{"compound": "Ga₆PAs₅", "space_group": "P3m1", "system": "(10-10) biaxial strain, ε = -1.2%", "method": "GGA-PBEsol", "hole effective mass m_h* harmonically averaged over directions [mₑ]": 0.128, "energy difference ΔE with respect to the unstrained lattice [meV atom⁻¹]": 3.458, "mean in-plane normal stress in the tension-positive convention [GPa]": -1.962}
{"compound": "Ge₂Sn₂S₃Se", "space_group": "Pm", "method": "HSE06@PBE", "remark": "doubtful: the gap is so narrow that the bands may be crossed or inverted", "computed bandgap [eV]": 0.1}
{"compound": "Pb₃STe₂", "space_group": "I4/mmm", "system": "(001) biaxial strain, ε = +1.6%", "method": "PET-OMat-S (machine-learned potential)", "atomic volume [Å3/atom]": 34}
{"compound": "Cd2STe", "space_group": "P-4m2", "system": "+1.5% biaxial strain in the (110) plane", "method": "DFT-LDA", "softest optical mode frequency at q = 0 (negative if unstable) [cm-1]": 35.64}
{"compound": "hafnium titanate (HfTiO₄)", "space_group": "P2₁2₁2", "system": "under +1.5% shear between [100] and [010]", "method": "DFT-LDA", "energy difference ΔE with respect to the unstrained lattice [meV atom⁻¹]": 0.865, "τ_shear [GPa]": 1.718}
{"compound": "tantalum phosphide (TaP)", "space_group": "P-6m2", "system": "+2.4% biaxial strain in (0001), no Poisson relaxation", "method": "PET-OMat-S (machine-learned potential)", "energy difference ΔE with respect to the unstrained lattice [meV atom⁻¹]": 22.69, "mean in-plane normal stress in the tension-positive convention [GPa]": 9.170}
{"compound": "SnP", "space_group": "I4mm", "system": "-2% biaxial strain in the (001) plane", "method": "PET-MAD-S 1.6 (machine-learned potential)", "remark": "without LO-TO splitting", "highest phonon wavenumber at q = 0 (without LO–TO splitting) [cm-1]": 284}
{"compound": "MgZnO₂", "space_group": "P4/mmm", "system": "(001) biaxial strain, ε = -1.5%", "method": "PET-OMat-S+D3(BJ) (machine-learned potential)", "atomic volume [Å3/atom]": 9}
{"compound": "Hf₂ZrTiO₈", "space_group": "I-4", "system": "(100) biaxial strain, ε = -1.2%", "method": "r2SCAN+D3(BJ)", "remark": "doubtful", "m_e* [mₑ]": 2.85}
{"compound": "InGaB₂N₄", "space_group": "R3m", "method": "GGA-PBE", "atomic volume [Å3/atom]": 10}
{"compound": "ScY₆Li", "space_group": "P-6m2", "method": "PET-MAD-S 1.6 (machine-learned potential)", "softest optical mode frequency at q = 0 (negative if unstable) [cm-1]": 16.00}
{"compound": "GaAlSb2", "space_group": "P3m1", "system": "-3% biaxial strain in the (11-20) plane", "method": "DFT-LDA", "remark": "doubtful: the gap is so narrow that the bands may be crossed or inverted", "computed E_g^dir [eV]": 0.096}